Ca2Ga2O5 in Ima2 by r²SCAN shifted to the HSE06 gap -> onset of direct absorption at 1 per μm 4.75 eV, calculated onset above band gap 0.72 eV, onset of direct absorption at 10 per μm 5.49 eV, direct absorption at 589 nm 0.00 per μm, efficiency of an ideal solar cell 0.5 μm thick by direct absorption 0.0 %
Sr$_{2}$AgO$_{2}$Cl in #166 by r²SCAN shifted to the HSE06 gap -> onset of direct absorption at 1 per μm 4.43 eV, calculated onset above band gap 0.21 eV, onset of direct absorption at 10 per μm 4.48 eV, direct absorption at 589 nm 0.00 per μm, efficiency of an ideal solar cell 0.5 μm thick by direct absorption 0.0 %